Ir3Pb (Pm-3m) / PBEsol / heat of formation: 0.47 eV per atom
Zr4InAlN2 (P-6m2) / PET-OMAD-S (machine-learned potential) / lowest Γ-point phonon frequency excluding acoustic modes (imaginary reported as negative): 66.81 cm⁻¹
CuGaHfTiO6 (R3) / SevenNet-l3i5 (machine-learned potential) / lowest Γ-point phonon frequency excluding acoustic modes (imaginary reported as negative): 54.58 cm⁻¹
pyrite-type MgTe2, +3% (111) biaxial strain / PBEsol (remark: doubtful) / harmonic mean of the directional hole effective masses: 0.510 m_e
Ca4PdO6 (R-3c) / PBE (remark: without LO-TO splitting) / highest Γ-point phonon frequency: 563 cm⁻¹
InGaAs2 (Cm) / PBE (remark: doubtful: it includes the strain energy of another functional's geometry) / configurational energy relative to the ordered Cm structure containing 56% unlike pairs: 10.19 meV/atom
W7Co6B8 (P6/m) / PBE / net magnetization: 0.00 μ_B/atom
ZrGeSi2O8 (P2/m) / PBEsol / CBM effective mass: 0.68 m_e
AlVSe2Te2, two-dimensional crystal / HSEsol / calculated band-gap energy: 0.00 eV
Li3ZnSn (R3m), uniaxially strained by +3.6% along [0001], zero transverse strain / PBE / mean NN distance: 2.776 Å / min. Zn–1NN distance: 2.745 Å / longest center-to-vertex distance in the Zn coordination polyhedron: 3.336 Å
Mn5Pd5B2 (I-4) / PBE / highest spin magnetic moment among all atomic sites: 3.440 μB
BaSrHfSnO6 (P42/mmc) / PBEsol (remark: doubtful) / harmonic mean of the directional hole effective masses: 1.155 m_e